First-principles data

With EAM (force field), we obtain for Pd₂Pt₂NiCu₃ (P4mm, tetragonal) (1 + 1 superlattice) a bulk modulus of 164 GPa. With PET-OMat-S (machine-learned potential), we obtain for FeNiZn₄CdAg (Pmmm, orthorhombic) (1 + 1 superlattice) a bulk modulus of 98 GPa. Calculations on RbAgCdSe₂ (I4̄m2, tetragonal) with MACE-MPA-0+D3(BJ) (machine-learned potential) yield a bulk modulus of 26 GPa. With SevenNet-0 (machine-learned potential), we obtain for TiPtGeSi (Pm, monoclinic) a bulk modulus of 134 GPa. Calculations on HfZrTi₂Ir₂ (Imm2, orthorhombic) (1 + 1 superlattice) with PET-OMat-S (machine-learned potential) yield a bulk modulus of 172 GPa. Calculations on rock-salt PbSe (Fm-3m) with PBEsol yield a bulk modulus of 54 GPa. When PbSe (Fm-3m) is measured, the bulk modulus is 54.1 GPa (298 K). With PBEsol, we obtain for VSnO₄ (P4̄2₁m, tetragonal) (2 + 2 superlattice) a bulk modulus of 216 GPa. With SevenNet-l3i5 (machine-learned potential), we obtain for LaDyCo₄B₂C₂ (Amm2, orthorhombic) (1 + 1 superlattice) (remark: not the ground state) a bulk modulus of 158 GPa.